* tetragonal tungsten disilicide (WSi2) in I4/mmm, C11b phase, under uniaxial tensile stress along [001]: r2SCAN W-Si bond length (most elongated bond of this type) under a tensile strain of 0% 2.612 Å, W-Si bond length (most elongated bond of this type) under a tensile strain of 1% 2.640 Å, W-Si bond length (most elongated bond of this type) under a tensile strain of 2.5% 2.681 Å, W-Si bond length (most elongated bond of this type) under a tensile strain of 5% 2.754 Å, W-Si bond length (most elongated bond of this type) under a tensile strain of 7.5% 2.829 Å